Calculated properties

We ran r2SCAN, for the best-conducting or the mean polarisation on hexagonal Ba3Cd3Mg2 (P63/mcm, No. 193) (remark: above a zero of ε1 at 0.61 eV that is too damped to count) and found that its lowest plasmon energy for the most conductive or the average polarisation is 8.13 eV.

We ran r2SCAN, for the best-conducting or the mean polarisation on orthorhombic Co2I6MgTi9 (Pmm2, No. 25) (wavelength: 555, thickness: 200) (remark: above a zero of ε1 at 0.27 eV that is too damped to count) and found that its lowest plasmon energy for the most conductive or the average polarisation is 16.36 eV.

When rhombohedral Lu2PtTe (R-3m, No. 166) is calculated with r2SCAN, for the best-conducting or the mean polarisation (remark: above a zero of ε1 at 1.19 eV that is too damped to count), the lowest plasmon energy for the most conductive or the average polarisation is 14.22 eV.

When Heusler AlRu2Ti is calculated with r2SCAN, for the best-conducting or the mean polarisation (remark: above a zero of ε1 at 1.37 eV that is too damped to count), the lowest plasmon energy for the most conductive or the average polarisation is 8.16 eV.

When cubic Nd3SrTe4 (Pm-3m, No. 221) (wavelength: 633, thickness: 10) is calculated with PBEsol, for the best-conducting or the mean polarisation (remark: above a zero of ε1 at 1.73 eV that is too damped to count), the lowest plasmon energy for the most conductive or the average polarisation is 12.83 eV.

When HgIn (Pm-3m) (wavelength: 633, thickness: 10) is calculated with PBEsol, for the best-conducting or the mean polarisation, the lowest plasmon energy for the most conductive or the average polarisation is 9.97 eV.

We ran r2SCAN+rVV10, for the best-conducting or the mean polarisation on Pb2Bi7Se (R3m) (remark: above a zero of ε1 at 0.23 eV that is too damped to count) and found that its lowest plasmon energy for the most conductive or the average polarisation is 13.82 eV.

When trigonal CCl2Zr2 (P-3m1, No. 164) is calculated with r2SCAN, for the best-conducting or the mean polarisation (remark: above a zero of ε1 at 2.42 eV that is too damped to count), the lowest plasmon energy for the most conductive or the average polarisation is 9.94 eV.

We ran PBEsol, for the best-conducting or the mean polarisation on rhombohedral Al4LiPt2 (R-3m, No. 166) (wavelength: 800, thickness: 10) and found that its lowest plasmon energy for the most conductive or the average polarisation is 2.47 eV.

We ran r2SCAN, for the best-conducting or the mean polarisation on rhombohedral N7Nd3Th4 (R3, No. 146) and found that its lowest plasmon energy for the most conductive or the average polarisation is 2.11 eV.

We ran r2SCAN+rVV10, for the best-conducting or the mean polarisation on rock-salt LaTe (Fm-3m) (remark: above a zero of ε1 at 1.83 eV that is too damped to count) and found that its lowest plasmon energy for the most conductive or the average polarisation is 10.29 eV.

When rhombohedral In5S4Se2 (R-3m, No. 166) is calculated with r2SCAN+rVV10, for the best-conducting or the mean polarisation (remark: above a zero of ε1 at 0.94 eV that is too damped to count), the lowest plasmon energy for the most conductive or the average polarisation is 15.45 eV.

We ran r2SCAN, for the best-conducting or the mean polarisation on Sc3Si5 (Fdd2) (remark: above a zero of ε1 at 0.75 eV that is too damped to count) and found that its lowest plasmon energy for the most conductive or the average polarisation is 17.24 eV.

When SrNd2B15H2 (P4/mmm) is calculated with r2SCAN, for the best-conducting or the mean polarisation, the lowest plasmon energy for the most conductive or the average polarisation is 1.77 eV.

We ran r2SCAN, for the best-conducting or the mean polarisation on trigonal Ca3N4Ta2 (P-3m1, No. 164) (remark: above a zero of ε1 at 2.54 eV that is too damped to count) and found that its lowest plasmon energy for the most conductive or the average polarisation is 13.74 eV.

We ran r2SCAN, for the best-conducting or the mean polarisation on Lu7SbSe7 (F-43m) (remark: above a zero of ε1 at 1.80 eV that is too damped to count) and found that its lowest plasmon energy for the most conductive or the average polarisation is 17.67 eV.

When rhombohedral AgCaLiPdSb2 (R3m, No. 160) is calculated with r2SCAN+rVV10, for the best-conducting or the mean polarisation, the lowest plasmon energy for the most conductive or the average polarisation is 2.06 eV.

We ran PBEsol, for the best-conducting or the mean polarisation on Mg4Ti2O3N3 (P-3m1) (wavelength: 555, thickness: 200) (remark: above a zero of ε1 at 1.05 eV that is too damped to count) and found that its lowest plasmon energy for the most conductive or the average polarisation is 17.21 eV.

When tetragonal Hg2Mg4Si (P4/mmm, No. 123) is calculated with r2SCAN, for the best-conducting or the mean polarisation (remark: above a zero of ε1 at 2.02 eV that is too damped to count), the lowest plasmon energy for the most conductive or the average polarisation is 11.63 eV.

We ran r2SCAN, for the best-conducting or the mean polarisation on Tm5Mg2S8 (Immm) and found that its lowest plasmon energy for the most conductive or the average polarisation is 1.90 eV.

When Mg2Ga4Sn (I4/mmm) is calculated with r2SCAN, for the best-conducting or the mean polarisation, the lowest plasmon energy for the most conductive or the average polarisation is 13.55 eV.

We ran r2SCAN, for the best-conducting or the mean polarisation on rhombohedral Ca3S5Sc2 (R-3m, No. 166) (wavelength: 555, thickness: 200) and found that its lowest plasmon energy for the most conductive or the average polarisation is 1.80 eV.

We ran r2SCAN, for the best-conducting or the mean polarisation on cubic CaN2O6Y6 (Fm-3m, No. 225) and found that its lowest plasmon energy for the most conductive or the average polarisation is 2.28 eV.

We ran r2SCAN, for the best-conducting or the mean polarisation on Li2PtAl3O6 (P63/mmc) (remark: above a zero of ε1 at 1.86 eV that is too damped to count) and found that its lowest plasmon energy for the most conductive or the average polarisation is 4.07 eV.

When NaBa3O2 (Pmmn) (wavelength: 633, thickness: 10) is calculated with r2SCAN, for the best-conducting or the mean polarisation, the lowest plasmon energy for the most conductive or the average polarisation is 2.56 eV.

We ran r2SCAN, for the best-conducting or the mean polarisation on cubic CaP4Th3 (Pm-3m, No. 221) and found that its lowest plasmon energy for the most conductive or the average polarisation is 1.36 eV.

We ran r2SCAN, for the best-conducting or the mean polarisation on Al20Si4P15 (I-4m2) (remark: above a zero of ε1 at 0.74 eV that is too damped to count) and found that its lowest plasmon energy for the most conductive or the average polarisation is 16.88 eV.

When cubic CN7Ta8 (Fm-3m, No. 225) is calculated with r2SCAN, for the best-conducting or the mean polarisation (remark: above a zero of ε1 at 4.39 eV that is too damped to count), the lowest plasmon energy for the most conductive or the average polarisation is 19.91 eV.

When monoclinic Al14GeTa2Zn3 (P21/m, No. 11) is calculated with r2SCAN, for the best-conducting or the mean polarisation, the lowest plasmon energy for the most conductive or the average polarisation is 16.77 eV.

We ran r2SCAN+rVV10, for the best-conducting or the mean polarisation on orthorhombic STe2Th (Cmcm, No. 63) (remark: above a zero of ε1 at 3.30 eV that is too damped to count) and found that its lowest plasmon energy for the most conductive or the average polarisation is 16.85 eV.

When trigonal La4Mg2P3S2 (P-3m1, No. 164) is calculated with r2SCAN+rVV10, for the best-conducting or the mean polarisation, the lowest plasmon energy for the most conductive or the average polarisation is 1.63 eV.

When cubic Ba3Bi4O12 (Im-3m, No. 229) is calculated with r2SCAN, for the best-conducting or the mean polarisation, the lowest plasmon energy for the most conductive or the average polarisation is 1.66 eV.